Simulation summary

| Crystal | System | Functional | Remark | Intensity-weighted band center in the harmonic approximation [1/cm] |
|---|---|---|---|---|
| α-quartz SiO2(10-10) with 7.6 vicinal silanols per nm² | band of the symmetric C-H stretch of CH3 bonded to Si (3 modes per cell) at the reacting site after the step O-H* + SiMe3(NMe2) → O-SiMe3* + HNMe2, cell area 1.3 nm² | PBEsol | such values missed their lab check in r2SCAN+rVV10; the product may have lower forms | 2954 |